ωB97M-V//ωB97X-D3(BJ) predicts that the gas-phase dissociation AlHEt2⁺ → AlHEt + C2H5⁺ (remark: not checked against measurements) has a fragmentation energy at 0 K of 2.82 eV.
ωB97M-V//ωB97X-D3(BJ) gives the gas-phase dissociation MgH(OMe)⁻ → Mg(OMe) + H⁻ (remark: not checked against measurements) a fragmentation energy at 0 K of 2.39 eV.
ωB97M-V//ωB97X-D3(BJ) predicts that the gas-phase dissociation Ir(NMe2)2⁻ → Ir(NMe2) + NMe2⁻ (remark: not checked against measurements) has a fragmentation energy at 0 K of 3.86 eV.
ωB97M-V//ωB97X-D3(BJ) gives the unimolecular decomposition of the free IrHF₃ cation to H + IrF₃⁺ (remark: not checked against measurements; includes a large, rough spin-orbit shift; a ground state's spin is unsure) a fragmentation energy at 0 K of 3.04 eV.
ωB97M-V//ωB97X-D3(BJ) gives the gas-phase dissociation Al(OSiH3)⁺ → Al + SiH3O⁺ (rearranged) (remark: not checked against measurements) a fragmentation energy at 0 K of 3.10 eV.
ωB97M-V//ωB97X-D3(BJ) predicts that the gas-phase dissociation OSiMe3⁻ → SiMe3⁻ + O (parent molecule: trimethylsiloxyl radical) (remark: not checked against measurements) has a fragmentation energy at 0 K of 7.03 eV.
ωB97M-V//ωB97X-D3(BJ) gives the gas-phase dissociation ZnMe(SiMe3)⁺ → Zn(SiMe3) + CH3⁺ (remark: not checked against measurements) a fragmentation energy at 0 K of 5.01 eV.
ωB97M-V//ωB97X-D3(BJ) predicts that the gas-phase fragmentation CF₃CH₂CF₃⁺ → CF₃CHCF₃⁺ + H with rearrangement of the fragment ion (parent molecule: 1,1,1,3,3,3-hexafluoropropane) (remark: not checked against measurements) has a fragmentation energy at 0 K of 1.13 eV.